MS-B86bl predicts that MoNi7 (space group P-6m2) has a V/N of 11.0 Å3/atom.

HSE06 predicts that InGaAl5P7 (space group R3m) has a C33 of 172.8 GPa, a C44 of 42.90 GPa, a Voigt-Reuss-Hill Poisson ratio ν_VRH of 0.263, an empirical Vickers hardness estimate of 7.375 GPa, a speed of sound (longitudinal, polycrystalline) of 7.111 km s⁻¹ and an aggregate shear-wave velocity V_S of 4.035 km s⁻¹.

LAK gives Hf3Fe4Al (space group R-3m) (remark: doubtful: it includes the strain energy of another functional's geometry) a ΔH_f of 0.07 eV/atom.

r²SCAN predicts that Mo2Cr2C3 (space group C2/m) (+0.75% uniaxial strain along [010]) has an a of 10.04 Å, a length of lattice vector b of 3.046 Å, a lattice parameter c of 5.076 Å, a mass density of 7.412 g/cm3, an average nearest-neighbour interatomic distance of 1.997 Å and a d_min(C–first shell) of 1.953 Å.